| compound | space group | functional | result | lab value |
|---|---|---|---|---|
| intermetallic Y2NiBi2 | R3m | HSE06+D3 | theoretical energy band gap 0.0 eV | - |
| Ga2 Se6 Si1 Tl2 | I4/mcm | r2SCAN+rVV10 | cell volume per atom 27 Å^3/atom | - |
| Be31 In1 P1 Te31 | P1 | HSE06 hybrid DFT | theoretical density 5.07 g/cm3; formation energy with respect to competing phases 13 meV atom⁻¹ | - |
| CO2 | Pa-3 | r2SCAN meta-GGA | K_0 8 GPa | bulk modulus = 6 GPa (I, high-pressure phase, zero-pressure value) |